compound, space group, method, direction-averaged ρλ [10⁻¹⁶ Ω m²], ρλ perpendicular to the c-axis [10⁻¹⁶ Ω m²], ρ_0 × λ (∥ c) [10⁻¹⁶ Ω m²], ν (Hill average), longitudinal wave speed c_L in a polycrystal [km/s], "speed of sound (shear waves, polycrystal) [km/s]"
CuNi2Ru, P-6m2, DFT-PBEsol, 6.463, 6.151, 7.195, 0.320, 5.937, 3.057